Computed values

Calculations on Mg$_3$BN$_3$ [P4/mmm, no. 123] (-2% biaxial strain parallel to (001)) with DFT (LDA) yield an energy relative to the unstrained cell of 8.430 meV/atom and a mean in-plane stress, positive in tension of -6.735 GPa.
With DFT (LDA), we obtain for ordered HgSe$_{0.75}$Te$_{0.25}$ [R3m, no. 160] (+2.4% biaxial strain parallel to (11$\bar{2}$0)) an energy relative to the unstrained cell of 7.908 meV/atom and a mean in-plane stress, positive in tension of 1.818 GPa.